First-principles data

rev-vdW-DF2 predicts that the reaction SiH3N(CH3)2* → SiH2N(CH3)2* + H* on Si-terminated MnP-type RhSi(011) (axes b < a < c) precovered with 12.6 Si per nm² (1.58 nm² cell) (remark: the search may have missed a lower arrangement of the layer) has a Si-H bond length in the transition state (breaking bond) of 1.62 angstrom, a transition-state imaginary-mode wavenumber with immobile slab atoms, sign dropped of 159 1/cm, a transition-state net Bader charge of the adsorbate of -0.37 e and a ZPE(TS) − ZPE(reactant state) of -0.08 eV.
HSE06 ΔSCF on r2SCAN geometries gives an In atom (neighbours O at 2.12, 2.15, 2.21, 2.34, 2.48 and 2.61 Å; H at 1.87 Å; nearest metal In at 3.28 Å; 1.87 Å from the defect) at an O vacancy holding two H (charge 0; as two H on metals; the missing O was bonded to 3 In and 1 Ga; nearest metals In at 2.1 Å, Ga at 2.2 Å, In at 2.3 Å, In at 2.4 Å and In at 3.3 Å) in amorphous In-Ga-O with In:Ga = 3:1 (remark: not checked against measurements; a learned potential made the glass) a core-electron binding energy shift ΔCEBE of In 3d from the In mean in the defect-free film of -0.05 eV.
r2SCAN predicts that V_O near the orthorhombic HfO2(100)/amorphous Al2O3 interface (a-Al2O3 side, 1.9 Å from interface 2, site with 3 Al nearest neighbors) (remark: one site in one model; a metastable level in HSE06; not converged with the cell's size; the same calculation in HSE06 missed its lab check) has a Fermi energy, from the orthorhombic HfO2 VBM, at which charge states +1 and 0 are equally stable of 2.35 eV.
LAK on r2SCAN geometries predicts that GaP (F-43m) with Si on 1.56% of the Ga sites (3.9×10²⁰ cm⁻³) (periodic array of neutral dopants, at the undoped r2SCAN lattice, no spin-orbit coupling) (remark: the same calculation in HSE06 missed its lab check; the sampled k-points may miss some valleys) has an E_F − E_V of 2.328 eV, an electron optical mass of 0.425 m₀ and a Drude plasma frequency of 1.12 eV.